r²SCAN gives HfZrCuZn in F-43m, No. 216 a plasma energy of 3.33 eV, an RMS Fermi velocity of 3.06 ×10⁵ m/s and a ρλ of 14.6 ×10⁻¹⁶ Ω m². r²SCAN predicts that FeCoP6 in C2/m, No. 12 has a plasma energy of 0.73 eV, an RMS Fermi velocity of 2.62 ×10⁵ m/s, a ρλ of 258 ×10⁻¹⁶ Ω m², a plasma frequency along the direction where it is lowest of 0.62 eV, a maximum plasma frequency of 0.88 eV and a ρλ along the most favorable axis of 190 ×10⁻¹⁶ Ω m². r2SCAN+rVV10 gives Y6Si2BiTe3 in C2/m, No. 12 a plasma energy of 2.86 eV, an RMS Fermi velocity of 6.46 ×10⁵ m/s, a ρλ of 39.6 ×10⁻¹⁶ Ω m², a plasma frequency along the direction where it is lowest of 2.59 eV, a maximum plasma frequency of 3.11 eV and a ρλ along the most favorable axis of 34.2 ×10⁻¹⁶ Ω m². r²SCAN gives Ti6SnSb in Amm2, No. 38 a plasma energy of 1.74 eV, an RMS Fermi velocity of 1.96 ×10⁵ m/s, a ρλ of 34.3 ×10⁻¹⁶ Ω m², a plasma frequency along the direction where it is lowest of 1.63 eV, a maximum plasma frequency of 1.80 eV and a ρλ along the most favorable axis of 33.4 ×10⁻¹⁶ Ω m². r²SCAN gives CaFeSi in P4/nmm, No. 129 a plasma energy of 1.30 eV, an RMS Fermi velocity of 3.65 ×10⁵ m/s, a ρλ of 110 ×10⁻¹⁶ Ω m², a plasma frequency along the direction where it is lowest of 0.37 eV, a maximum plasma frequency of 1.57 eV and a ρλ along the most favorable axis of 76.3 ×10⁻¹⁶ Ω m². r²SCAN gives Mg3Ni2Si4 in C2/m a plasma energy of 4.91 eV, an RMS Fermi velocity of 6.00 ×10⁵ m/s, a ρλ of 13.1 ×10⁻¹⁶ Ω m², a plasma frequency along the direction where it is lowest of 3.26 eV, a maximum plasma frequency of 6.56 eV and a ρλ along the most favorable axis of 7.73 ×10⁻¹⁶ Ω m². r²SCAN predicts that TiAlSb in I4/mmm, No. 139 has a plasma energy of 3.79 eV, an RMS Fermi velocity of 5.64 ×10⁵ m/s, a ρλ of 20.4 ×10⁻¹⁶ Ω m², a plasma frequency along the direction where it is lowest of 2.05 eV, a maximum plasma frequency of 4.41 eV and a ρλ along the most favorable axis of 15.1 ×10⁻¹⁶ Ω m². r²SCAN gives LaSeS in P4/nmm, No. 129 a plasma energy of 5.23 eV, an RMS Fermi velocity of 12.5 ×10⁵ m/s, a ρλ of 23.3 ×10⁻¹⁶ Ω m², a plasma frequency along the direction where it is lowest of 0.52 eV, a maximum plasma frequency of 6.39 eV and a ρλ along the most favorable axis of 15.7 ×10⁻¹⁶ Ω m². r²SCAN gives Zr6CoPd in I4/mmm, No. 139 a plasma energy of 3.45 eV, an RMS Fermi velocity of 3.28 ×10⁵ m/s, a ρλ of 14.8 ×10⁻¹⁶ Ω m², a plasma frequency along the direction where it is lowest of 3.10 eV, a maximum plasma frequency of 3.61 eV and a ρλ along the most favorable axis of 13.8 ×10⁻¹⁶ Ω m². r²SCAN gives BaZnSn in P63/mmc, No. 194 a plasma energy of 1.56 eV, an RMS Fermi velocity of 4.32 ×10⁵ m/s, a ρλ of 98.4 ×10⁻¹⁶ Ω m², a plasma frequency along the direction where it is lowest of 0.88 eV, a maximum plasma frequency of 1.81 eV and a ρλ along the most favorable axis of 78.5 ×10⁻¹⁶ Ω m². r²SCAN gives Sr3ScIn4 in P4/mmm, No. 123 a plasma energy of 4.13 eV, an RMS Fermi velocity of 5.83 ×10⁵ m/s, a ρλ of 18.7 ×10⁻¹⁶ Ω m², a plasma frequency along the direction where it is lowest of 3.31 eV, a maximum plasma frequency of 4.48 eV and a ρλ along the most favorable axis of 16.4 ×10⁻¹⁶ Ω m². r²SCAN predicts that BaHg2Tl2 in P42/mnm, No. 136 has a plasma energy of 2.75 eV, an RMS Fermi velocity of 4.54 ×10⁵ m/s, a ρλ of 32.1 ×10⁻¹⁶ Ω m², a plasma frequency along the direction where it is lowest of 2.36 eV, a maximum plasma frequency of 3.39 eV and a ρλ along the most favorable axis of 22.3 ×10⁻¹⁶ Ω m². r²SCAN gives Mg3Ni4As4 in Immm, No. 71 a plasma energy of 3.56 eV, an RMS Fermi velocity of 4.13 ×10⁵ m/s, a ρλ of 16.8 ×10⁻¹⁶ Ω m², a plasma frequency along the direction where it is lowest of 2.56 eV, a maximum plasma frequency of 4.19 eV and a ρλ along the most favorable axis of 12.3 ×10⁻¹⁶ Ω m². r²SCAN predicts that La2Pt4InAl3 in P-4m2 has a plasma energy of 4.40 eV, an RMS Fermi velocity of 4.74 ×10⁵ m/s, a ρλ of 12.9 ×10⁻¹⁶ Ω m², a plasma frequency along the direction where it is lowest of 2.52 eV, a maximum plasma frequency of 5.09 eV and a ρλ along the most favorable axis of 9.69 ×10⁻¹⁶ Ω m². r²SCAN gives Y2Pt9Al in Cmmm a plasma energy of 4.06 eV, an RMS Fermi velocity of 4.77 ×10⁵ m/s, a ρλ of 15.1 ×10⁻¹⁶ Ω m², a plasma frequency along the direction where it is lowest of 3.93 eV, a maximum plasma frequency of 4.23 eV and a ρλ along the most favorable axis of 13.9 ×10⁻¹⁶ Ω m². r²SCAN gives Zr3NiGe3 in C2/m, No. 12 a plasma energy of 2.23 eV, an RMS Fermi velocity of 2.55 ×10⁵ m/s, a ρλ of 29.1 ×10⁻¹⁶ Ω m², a plasma frequency along the direction where it is lowest of 2.01 eV, a maximum plasma frequency of 2.38 eV and a ρλ along the most favorable axis of 27.1 ×10⁻¹⁶ Ω m².